Computed values

r²SCAN predicts that the Sc₂SiSe(010) surface in Cmcm (10.4 Å film) has an electronic DOS in a window of about ±0.2 eV centered on the Fermi energy of 0.433 states/eV per atom.

rev-vdW-DF2 predicts that Zr₂AuGe₂ (zirconium gold germanide) in P4/mbm has an electronic DOS in a window of about ±0.2 eV centered on the Fermi energy of 0.382 states/eV per atom.